* wurtzite AlN in P6_3mc, No. 186, Sb dopant on a N site, charge +2, spin 1, about Cs symmetry, nucleus: N with 4 Al at 1.85 to 1.92 Å, 3.15 Å from the atom with the most spin, mean of 2 alike: HSE06 hybrid DFT site-projected net spin of p character (PAW sphere) 0.068 electrons
* zinc-blende InP in F-43m, No. 216, In antisite on the P site, net spin 1 μB at charge -1 and 0 μB at charge -2: r2SCAN meta-GGA (remark: one charge would lose its carrier to a band; from an extrapolated curve; such barriers missed their lab check, and real ones can be far lower) classical hole capture barrier at charge -2 from the configuration coordinate diagram 1.07 eV
* amorphous phase of In-Ga-Zn-O with 10:1:1 cation stoichiometry, O atom (bonded to 4 In; 3.58 Å from the defect) at an O vacancy with one H 3.3 Å away (charge -1; as H on metal; the missing O was bonded to 2 Ga and 1 Zn; the metals nearest to the vacant site are Ga at 1.6 Å, In at 2.0 Å, Ga at 2.2 Å, Zn at 3.3 Å and In at 3.7 Å): r2SCAN meta-GGA (remark: not checked against measurements; a learned potential made the glass; it may ionize in a larger cell; metals trap two of the electrons, and in HSE06 such forms are almost never as stable as charge +1; includes a lasting rearrangement of the glass; without the cell's charged background, about 0.2 eV higher per unit of positive charge; with the core hole its sign may differ) initial-state contribution to the O 1s binding energy shift from the average over O atoms in the defect-free film 0.04 eV, initial-state contribution to the O 1s binding energy shift, referenced to the same atom with no defect present -0.30 eV
* CH3CH(CH3)O* → CH3C(CH3)O* + H* on the Si/Ti-terminated C54-TiSi2(131) surface (lattice parameters a < b < c): optB88-vdW//rev-vdW-DF2 (remark: the same calculation in rev-vdW-DF2 missed its lab check) barrier height from the adsorbed reactant to the transition state 1.14 eV
* pristine Ir(111) slab, band of the antisymmetric N-H stretch of NH2 bonded to two Ir (2 modes per cell) at the reacting site after the step N2H4 → NH2* + NH2* (N2H4 dissociates at its N-N bond), 1.0 nm² cell: DFT (PBEsol) (remark: such values missed their lab check in r2SCAN+rVV10; the product may have lower forms) harmonic vibrational frequency (intensity-weighted average) 3424 1/cm
* hydroxylated MgO(111) with 13.1 of its 13.1 bridging OH groups per nm² replaced by F, 0.92 nm² cell: HSE06//r2SCAN+rVV10 E_VBM − E_vac for the upper half of the slab -8.94 eV
* the reaction Al(CH3CH(CH2)CH3)3(g) + Ru(chd)(CO)3(g) → RuAl(s) + chd(g) + 3 CH3C(CH2)CH3(g) + 3 CO(g) + 3/2 H2(g), chd: 1,3-cyclohexadiene: RPBE//rev-vdW-DF2 (remark: this method missed its lab check, putting depositions too far uphill) reaction energy (electronic) 2.54 eV, Δ_rG at 200 °C, p_i = 1 bar for every gas -2.63 eV, Δ_rG at 300 °C, p_i = 1 bar for every gas -3.58 eV, Δ_rG at 400 °C, p_i = 1 bar for every gas -4.52 eV
* gaseous MoCl(CO)4, name: tetracarbonylchloromolybdenum: G0W0@ωB97X-D3(BJ)//ωB97X-D3(BJ) (remark: not checked against measurements) negative of the energy of occupied level 19 relative to vacuum, counted from the highest, degenerate levels grouped 35.9 eV
* monoclinic ZrO2 in P21/c, C on O's site next to Y on Zr's site, charge 0, spin 1/2, on the O site with 3 Zr at a mean 2.09 Å, about C1 symmetry, nucleus: O with 3 Zr at 2.07 to 2.10 Å, 2.77 Å from the atom with the most spin: HSE06 hybrid DFT site-projected net spin of p character (PAW sphere) 0.020 electrons
* non-crystalline In-Zn oxide of metal composition In:Zn = 1:2, O atom (bonded to 2 In and 2 Zn; 2.44 Å from the defect) at an O vacancy (charge +2; the missing O was bonded to 1 In and 3 Zn; nearest metals Zn at 2.3 Å, In at 2.4 Å, Zn at 2.8 Å, Zn at 2.9 Å and Zn at 3.0 Å): r2SCAN meta-GGA (remark: such values missed their lab check; a learned potential made the glass) ¹⁷O C_Q -4.56 MHz, asymmetry parameter of the nuclear quadrupole interaction 0.31
* amorphous SiO_x network with stoichiometry x = 1.75 (represented by Si40O70), reaction Si-Si + HCl → Si-Cl + H-Si of one molecule with one Si-Si bond, at one 2.35 Å bond picked for a low transition state, with the attacked Si bonded to 3 O and 1 Si, and the leaving Si to 3 O and 1 Si at angles of 102°, 103° and 132° to the bond: transition-state theory on r2SCAN+rVV10 (remark: not checked against measurements; the glass is a bond-switching model; the highest of 2 saddles; no tunnelling or back reaction) lg A at 25 °C (prefactor A in s⁻¹, incl. ZPVE contribution) 13.0, common logarithm of the rate constant in s⁻¹ at T = 400 °C, given a molecule neighboring the bond 2.8, reaction rate per bond at 400 °C in equilibrium with a gas reservoir at 1 bar (log10 of the value in s⁻¹) -1.6, lg A at 400 °C (prefactor A in s⁻¹, incl. ZPVE contribution) 12.7, common logarithm of the rate constant in s⁻¹ at T = 900 °C, given a molecule neighboring the bond 6.9, reaction rate per bond at 900 °C in equilibrium with a gas reservoir at 1 bar (log10 of the value in s⁻¹) 1.6
* thermal ALD of Ru on Ru(10-11) from Ru(tmm)(CO)3, then H2O, doses: 10 Pa for 2 s then 100 Pa for 10 s, with 5 s purges, tmm: trimethylenemethane: a mean-field microkinetic model on rev-vdW-DF2 (worse than guessing on published processes) (remark: this model missed its lab check; the model has no sink for the precursor's carbon, so any that stays limits growth; self-limited growth) net Ru growth per cycle at 300 °C 4.5 atoms/nm², net Ru growth per cycle at 400 °C 5.8 atoms/nm²
* zinc-blende GaAs in F-43m, No. 216, missing As atom paired with a Sn dopant on a Ga site, net spin 1 μB at charge +1 and 0 μB at charge 0, in a metastable form at charge +1: HSE06 hybrid DFT (remark: one charge is never the lowest (negative U); from an extrapolated curve; such barriers missed their lab check, and real ones can be far lower) classical hole capture barrier at charge 0 from the configuration coordinate diagram 0.00 eV
* polar Pca2_1 ZrO2(001) slab between the (110) faces of two tungsten electrodes shorted together, 8 cation planes thick, bcc W strained to fit the film, abrupt single-domain model, polarization counted from cubic fluorite, with 1/2 O removed and 1/2 F added for each outermost cation at its top interface, polarized away from the top interface: r2SCAN+rVV10 (remark: not checked against measurements; includes any change in the interface's reconstruction) energy change from the stoichiometric interface (relative to O2 and F2 at 0 K, uncorrected) 0.31 eV per O replaced
* orthorhombic Si2N2O in Cmc2_1, No. 36, Cr dopant on a Si site, charge -2, spin 2, about C1 symmetry, nucleus: Si with 1 O at 1.58 Å and 3 N at 1.74 to 1.75 Å, 2.98 Å from the atom with the most spin: HSE06 hybrid DFT (remark: the isotropic part lacks core polarization) isotropic HFCC of ²⁹Si -4.17 MHz, ²⁹Si anisotropic hyperfine parameter b (with A∥ = a + 2b) -0.53 MHz
* GaN (P63mc) with Zr on 6.25% of the Ga sites (2.7×10²¹ cm⁻³), periodic array of neutral dopants, at the undoped r2SCAN lattice, no spin-orbit coupling: r2SCAN meta-GGA (remark: the same calculation in HSE06 missed its lab check; dopant states pin the Fermi level, so the carrier count is an estimate) optical effective mass for E ∥ c (pure host, rigid bands, equal electron count) 0.488 m_0, optical mass tensor component normal to c for undoped host bands rigidly filled to the same electron density 0.548 m_0
* O abstraction from HCHO* forming CH2* and O* on Mo(110) functionalized with 2.3 acac per nm², 1.75 nm² cell, acac: acetylacetonate: optB88-vdW//rev-vdW-DF2 (remark: not checked against measurements; the layer rearranges into a lower form than its reference; the layer has a lower arrangement that the search missed) reaction energy at infinite separation of the adsorbed species -1.67 eV
* Si–N bond cleavage by aqueous OH⁻ in the silicon nitride cluster model SiF3-NHSiH3, 6 further explicit waters, etchant at 1 mol/L, a second alternative to the lowest path found, associative path: LC-ωPBE-D3(BJ)/SMD//B3LYP-D4 (remark: this method missed its lab check; ωB97M-V's Si-N barriers are far below those from measured etch rates) largest free energy barrier at 25 °C measured from the reactants or any preceding minimum 58.8 kJ mol⁻¹
* amorphous In-Ga oxide (In:Ga = 2:1), O vacancy (charge +1; the missing O was bonded to 2 In and 1 Ga; nearest metals Ga at 1.8 Å, In at 2.1 Å, In at 2.3 Å, In at 3.2 Å and Ga at 3.3 Å): r2SCAN meta-GGA (remark: not checked against measurements; a learned potential made the glass; the structure isn't a minimum in HSE06; it may ionize in a larger cell; this form is never the stable one in HSE06) standard deviation σ of the entire In, Ga and H hyperfine pattern in ESR 102.1 mT, standard deviation of the full EPR spectrum due to In, Ga and H hyperfine splittings excluding the largest-contributing nucleus 71.1 mT, spin participation ratio (as a fraction of a cell of about 180 atoms) 0.069
* bond-breaking step that turns adsorbed Hf(NH)I3 into adsorbed Hf(NH)I2 plus iodine adatom on Hf/N-terminated HfN(100): harmonic transition-state theory on optB88-vdW//rev-vdW-DF2 (remark: the same calculation in rev-vdW-DF2 missed its lab check on barriers) decadic logarithm of the forward rate coefficient in s⁻¹ at 200 °C 6.3, decadic logarithm of the forward rate coefficient in s⁻¹ at 300 °C 7.4, decadic logarithm of the forward rate coefficient in s⁻¹ at 400 °C 8.2, log10 of the reverse reaction rate per site in s⁻¹ at unit coverages and 300 °C 11.2
* amorphous phase of In-Ga-Zn-O with 1:2:1 cation stoichiometry, Ga atom (bonded to 5 O; 3.87 Å from the defect) at an O vacancy holding two H (charge 0; as two H on metals; the missing O was bonded to 2 Ga and 1 Zn; nearest metals Ga at 1.7 Å, Zn at 2.6 Å, Ga at 2.6 Å, Ga at 3.1 Å and Ga at 3.1 Å): r2SCAN meta-GGA (remark: such values missed their lab check; a learned potential made the glass; includes a lasting rearrangement of the glass) C_Q(⁷¹Ga) 14.4 MHz, asymmetry parameter of the nuclear quadrupole interaction 0.86
* added La atom in a-TiSi, relaxed from the largest voids, mean over sites: PBEsol on r2SCAN geometries (remark: not checked against measurements; a learned potential made the glass) solution energy relative to bulk La 0.90 eV
* cassiterite (SnO2), Cu dopant on a Sn site, net spin 2 μB at charge -1 and 1 μB at charge -2: r2SCAN meta-GGA (remark: one charge would lose its carrier to a band; from an extrapolated curve; such values missed their lab check) reorganization energy in charge state -2, from the optimized geometry of charge state -1 0.71 eV, S_HR in charge state -2, from the geometry of charge state -1 13
* F-43m phase of AlSb with Cd-for-Al substitution at 6.25% of the Al positions (doping level 1.1×10²¹ cm⁻³), periodic array of neutral dopants, at the undoped r2SCAN+rVV10 lattice, no spin-orbit coupling: HSE06 on r2SCAN geometries (remark: not checked against measurements) number of delocalised holes introduced per dopant 1, theoretical E_g (undoped host) 1.738 eV
* non-crystalline In-Ga oxide of metal composition In:Ga = 1:5, O atom (bonded to 4 Ga; to 3 Ga without the defect; 3.50 Å from the defect) at an O vacancy with one H 3.2 Å away (charge -1; as H on metal; the missing O was bonded to 3 Ga; the metals nearest to the vacant site are Ga at 1.6 Å, In at 1.8 Å, Ga at 2.1 Å, Ga at 3.1 Å and Ga at 3.4 Å): r2SCAN meta-GGA (remark: such values missed their lab check; a learned potential made the glass; metals trap two of the electrons, and in HSE06 such forms are almost never as stable as charge +1) ¹⁷O C_Q 2.53 MHz, asymmetry parameter of the nuclear quadrupole interaction 0.45
* cubic ZnTe in F-43m, No. 216, Sb dopant on a Zn site, charge +1: DFT (PBEsol) (remark: from a small supercell, whose images affect the defect strongly) separation between the antimony atom and each of its 4 nearest tellurium atoms 2.94 angstrom, k_stretch(Sb–Te) for the 4 nearest Te atoms 3.8 eV/Å²
* wurtzite ZnO(0001) with a bridging hydroxyl coverage of 5.6 OH/nm², reaction O-InMe(dmp)* + H2O → O-In(OH)(dmp)* + CH4 (co-reactant's ligand exchange; following O-H* + InMe2(dmp) → O-InMe(dmp)* + CH4; the grafted In is bonded to one O and one OH of the surface; dmp = 3-dimethylaminopropyl), 1.08 nm² cell: transition-state theory on RPBE//r2SCAN+rVV10 (remark: r2SCAN+rVV10 missed its lab check on barriers; a higher saddle may lie on the way; other bonds change too; the polar slab has an unscreened field; the reference surface relaxed to a lower form) log10 of the number of barrier crossings per second per free site from the gas at 1 Torr, 200 °C -3.5, log10 of the number of barrier crossings per second per free site from the gas at 1 Torr, 300 °C -2.5, log10 of the number of barrier crossings per second per free site from the gas at 1 Torr, 400 °C -1.8, log10 of the rate constant in s⁻¹ from the adsorbed state at 100 °C 2.2, log10 of the rate constant in s⁻¹ from the adsorbed state at 200 °C 4.7, log10 of the rate constant in s⁻¹ from the adsorbed state at 300 °C 6.3
* gas-phase silyl group transfer between ZnCl2 and Si2Cl6 producing Zn(SiCl3)Cl and SiCl4: transition-state theory with Eckart tunneling on PW6B95-D3(BJ)//ωB97X-D3(BJ) (remark: not checked against measurements) base-10 logarithm of the limiting high-pressure rate constant k_∞ in cm³ molecule⁻¹ s⁻¹ at 100 °C -32.9, base-10 logarithm of the limiting high-pressure rate constant k_∞ in cm³ molecule⁻¹ s⁻¹ at 200 °C -28.9, base-10 logarithm of the limiting high-pressure rate constant k_∞ in cm³ molecule⁻¹ s⁻¹ at 300 °C -26.3, base-10 logarithm of the limiting high-pressure rate constant k_∞ in cm³ molecule⁻¹ s⁻¹ at 400 °C -24.4
* Cl on O's site in amorphous In-Ga-Zn oxide (In:Ga:Zn = 1:4:1), at an O site originally bonded to Ga at 1.85 Å, Ga at 1.90 Å, Ga at 2.13 Å, Zn at 2.20 Å: r2SCAN meta-GGA (remark: a learned potential made the glass; not checked against measurements; one site in one model) V_O filling energy per ½Cl2 (charge 0 vacant, +1 occupied, ε_F at the CBM, negative if energy is released) -1.30 eV, V_O filling energy per ½Cl2 (charge +2 vacant, +1 occupied, ε_F at the CBM, negative if energy is released) -1.09 eV
* OH-terminated m-HfO2(001) (7.6 bridging OH nm⁻²), surface Hf atom (bonded to 6 O, and to Cl of the adsorbate; 1.1 Å below the adsorbate-free surface's top heavy atom) beside intact adsorbed MoO2Cl2, coverage 0.95 per nm²: r2SCAN ΔSCF on r2SCAN+rVV10 geometries (remark: its lab check passed, but had no case like this; its calibration, in a metal, may not carry over; less sure for a transition metal in a compound) Hf 4f7/2 BE (vs. E_vac of the adsorbate-free surface, one-point calibration to experiment) 21.33 eV
* non-crystalline In-Zn oxide of metal composition In:Zn = 1:3, In atom (neighbours O at 2.08, 2.15, 2.24 and 2.31 Å; H at 1.76 Å; nearest metal Zn at 2.95 Å; 1.76 Å from the defect) at interstitial H (charge -1; as H on metal; nearest metals In at 1.8 Å, Zn at 2.5 Å, Zn at 2.6 Å, Zn at 2.7 Å and Zn at 3.2 Å): r2SCAN ΔSCF (remark: not checked against measurements; a learned potential made the glass; usually not the lowest form at this charge; without the cell's charged background, about 0.2 eV higher per unit of positive charge) In 3d binding energy relative to the average for indium in the defect-free film -0.28 eV
* non-crystalline In-Zn oxide of metal composition In:Zn = 2:1, Zn atom (bonded to 4 O; to 5 O without the defect; 1.85 Å from the defect) at an O vacancy (charge +2; the missing O was bonded to 1 In and 3 Zn; nearest metals Zn at 1.8 Å, Zn at 2.0 Å, In at 2.7 Å, Zn at 2.7 Å and In at 3.3 Å): HSE06 on r2SCAN geometries (remark: such values missed their lab check; a learned potential made the glass) ⁶⁷Zn NMR quadrupolar coupling parameter C_Q 17.1 MHz